LDA predicts that Ga substituting for Si in Ca4Al3Si (Pmm2) (1 in 4) has a DOS near E_F (about ±0.4 eV) of 0.629 states/eV per atom.